Simulation summary

Pb$_3$S$_2$Se(110) (space group I4/mmm, No. 139), 9.0 Å film; DFT (PBEsol); average nearest-neighbor distance: 2.882 angstrom; height difference between the highest and lowest nuclei in the film: 5.953 angstrom; shortest interatomic distance d$_{min}$: 2.828 angstrom